Simulation summary

21R-SiC by DFT (PBEsol) => E_f -0.3 eV/atom [experiment: SiC (β, cubic, F-43m): formation enthalpy -65.3 kJ/mol (298 K)]
trigonal ScLuAl2O6 (space group P-3m1) by DFT (PBEsol) => conduction-band effective mass 0.41 m_0